DFT results

At the G₀W₀@r2SCAN + r2SCAN relaxation energies level, the point defect Br$_\text{O}$ in anatase TiO$_2$ (space group I4$_1$/amd) (remark: an unsure finite-size correction; the host's gap is unsure; not converged with the cell's size; not checked against measurements) shows a transition level above valence band (+7/+5) of 0.60 eV.